First-principles data

Formula, Symmetry, Method, Quadrupole coupling of ¹²¹Sb [mm/s]
GaSb(BO3)2, R-3, r2SCAN, 1.90